Simulation summary

Formula  Symmetry  Functional  Superconducting temperature by anisotropic Eliashberg theory in r2SCAN [K]
WH2  Fm-3m, no. 225  anisotropic Eliashberg theory in r2SCAN  12.8